{"formula": "MgO", "case": "(V_Mg–Ga_Mg) defect complex, charge 0, spin 1/2, about Cs symmetry, nucleus: Mg with 6 O at 2.01 to 2.23 Å, 2.23 Å from the atom with the most spin", "xc": "HSE", "remark": "HSE06, which gave the structure, may spread the hole too far", "²⁵Mg NQCC [MHz]": 5.97, "quadrupole asymmetry parameter": 0.02, "Voronoi atomic spin population ρ [electrons]": 0.008, "s-projected spin magnetization within the atom's PAW sphere [electrons]": -0.002, "l = 1 component of the spin population in the atom's PAW sphere [electrons]": 0.001, "integrated d spin density inside the atomic PAW sphere [electrons]": 0.003}